Computed values

DFT-r2SCAN run on Rb (space group I4_1/amd) finished: interband ε2 (0.5 eV) = 1.1, interband ε2 (0.75 eV) = 0.43, interband ε2 (1 eV) = 0.25, interband ε2 (1.25 eV) = 0.18, interband ε2 (1.5 eV) = 0.18, interband ε2 (2 eV) = 0.23
DFT-r2SCAN run on CaMgNi3B (calcium magnesium nickel boride) (space group P6/mmm) finished: nearest neighbours (Ni–B) = 2.00 Å, nearest neighbours (Mg–Ni) = 2.64 Å, nearest neighbours (Ca–Ni) = 2.93 Å, nearest neighbours (Ca–Mg) = 3.03 Å